Simulation summary

- amorphous Si3N4 with 4.3 NH2 and 4.3 NH per nm² versus amorphous SiO2 with 4.1 OH per nm², initial uptake of MoO2Br2 with no inhibitor, precursor at 10 Pa: transition-state theory on r2SCAN+rVV10 (no better than guessing on published processes) (remark: this method missed its lab check on sticking probabilities; first steps on ideal surfaces, not a film's selectivity; one patch of a glass that a learned potential made; the limits are for a further step that takes 1 s or no time; the slab has a lower form; this approach missed its lab check on selectivity) lower limit of log10 of the uptake rate on Si3N4 over that on SiO2 at 250 °C 2.2, lower limit of log10 of the uptake rate on Si3N4 over that on SiO2 at 400 °C 2.8, lower limit of log10 of the uptake rate on Si3N4 over that on SiO2 at 550 °C 3.0, upper limit of lg(R_Si3N4/R_SiO2) at T = 250 °C 4.6, upper limit of lg(R_Si3N4/R_SiO2) at T = 400 °C 4.7, upper limit of lg(R_Si3N4/R_SiO2) at T = 550 °C 4.6